[r2SCAN meta-GGA] tetragonal scandium indium nitride (ScInN) in #84: magnetic moment per atom = 0.00 Bohr magnetons per atom
[r2SCAN+rVV10] orthorhombic Ga2RuOS2 in #57: magnetic moment per atom = 0.00 Bohr magnetons per atom
[r2SCAN+rVV10] orthorhombic barium tin sulfide (BaSnS3) in #62: magnetic moment per atom = 0.00 Bohr magnetons per atom
[r2SCAN+rVV10] monoclinic bismuth gold scandium oxide (BiAuSc2O6) in #8: magnetic moment per atom = 0.00 Bohr magnetons per atom
[r2SCAN meta-GGA] tetragonal zirconium germanide (ZrGe3) in #139: magnetic moment per atom = 0.00 Bohr magnetons per atom
[r2SCAN meta-GGA] SrTaCu2As3 in P21/c: magnetic moment per atom = 0.00 Bohr magnetons per atom
[r2SCAN meta-GGA] rhombohedral Y2ReFe3 intermetallic in #166: magnetic moment per atom = 0.00 Bohr magnetons per atom
[r2SCAN meta-GGA] trigonal Na3Li2Fe3Zr2Ti2O15 in #143: magnetic moment per atom = 0.00 Bohr magnetons per atom
[HSE06+D3] cubic aluminum niobium molybdenum oxide (AlNbMoO7) in #198: magnetic moment per atom = 0.00 Bohr magnetons per atom
[r2SCAN+rVV10] monoclinic nickel scandium selenide (NiScSe) in #10 (remark: the magnetic order is undecided): magnetic moment per atom = 0.14 Bohr magnetons per atom
[r2SCAN+U] monoclinic nickel palladium oxide (NiPdO3) in #12: magnetic moment per atom = 0.00 Bohr magnetons per atom
[r2SCAN+rVV10] Ga2TaTe5 in Amm2: magnetic moment per atom = 0.00 Bohr magnetons per atom
[r2SCAN meta-GGA] NiNb2N4 in Pbam: magnetic moment per atom = 0.00 Bohr magnetons per atom
[r2SCAN meta-GGA] Ca4P2Se in Cc: magnetic moment per atom = 0.00 Bohr magnetons per atom
[r2SCAN meta-GGA] monoclinic strontium scandium antimonide (Sr3Sc3Sb4) in #12 (remark: the magnetic order is undecided): magnetic moment per atom = 0.00 Bohr magnetons per atom
[r2SCAN meta-GGA] cubic hafnium zirconium cobalt carbide (Hf20Zr6CoC27) in #225: magnetic moment per atom = 0.00 Bohr magnetons per atom
[r2SCAN+rVV10] Hg2Cd3Se5 in I-4m2: magnetic moment per atom = 0.00 Bohr magnetons per atom
[HSEsol] Al2GeS in I-42d: magnetic moment per atom = 0.00 Bohr magnetons per atom
[DFT (PBEsol)] tetragonal Nb4V3Mn11 intermetallic in #123 (remark: the magnetic order is undecided): magnetic moment per atom = 0.03 Bohr magnetons per atom
[r2SCAN meta-GGA] ScGaHfO5 in Cc: magnetic moment per atom = 0.00 Bohr magnetons per atom
[r2SCAN meta-GGA] Ba3V4Ag3 in Pmma: magnetic moment per atom = 0.00 Bohr magnetons per atom
[r2SCAN+rVV10] rhombohedral barium indium bismuth antimonide (BaIn2BiSb) in #166: magnetic moment per atom = 0.00 Bohr magnetons per atom
[r2SCAN+rVV10] C15 NbCo2 in #227: magnetic moment per atom = 1.10 Bohr magnetons per atom
[r2SCAN meta-GGA] monoclinic ruthenium oxide (Ru3O8) in #14 (remark: the magnetic order is undecided): magnetic moment per atom = 0.07 Bohr magnetons per atom